First-principles data

Within r²SCAN, tetragonal ScMn₄P₂ [P4₂/mnm, No. 136] is found to have a site magnetic moment (max.) of 2.71 μB, a μ_0M_s of 0.00 T, an abs(P(E_F)) of 0.0 % and an energy of the lowest non-ferromagnetic order relative to the ferromagnetic state of -148 meV per magnetic atom. trigonal Mg₂NbNi₃Sb₃ [P3m1, No. 156] was studied in GGA-PBE, where its calculated bandgap energy equals 0.00 eV. Within r²SCAN, orthorhombic Th₆FeGe₃ [Immm, No. 71] is found to have a crystallographic density D_x of 10.50 g cm⁻³, a formation energy ΔE_cp relative to the most competing phases of 96 meV atom⁻¹, a cohesive energy (E_coh) of 5.67 eV atom⁻¹ and a DOS at the Fermi level of 0.89 per eV per atom. stannite Cu₂ZnGeS₄ was studied in r2SCAN+rVV10, where its total magnetic moment per atom equals 0.00 μB per atom. Within r²SCAN, monoclinic Ce₂ZrO₆ [P2₁/m, No. 11] is found to have a shear modulus of 71 GPa and a Young's modulus (Y) of 187 GPa. orthorhombic Ca₂Ni₂CuSi₄ [Cmcm, No. 63] was studied in r²SCAN, where its total magnetic moment per atom equals 0.00 μB per atom. Within HSE, hexagonal SrAgAs [P6₃/mmc, No. 194] is found to have a calculated bandgap energy of 0.36 eV. Within r²SCAN, SrMg2P2 [P-3m1] is found to have a crystallographic density D_x of 2.83 g cm⁻³.